First-principles data

Formula, Method, Binding energy E_b of adsorbed CH3CN [kJ mol⁻¹], Mass density [g/cc], Largest free sphere diameter [Å]
Zr in siliceous STF zeolite containing 2 Ge, PBE-D3, 102, 1.94, 4.6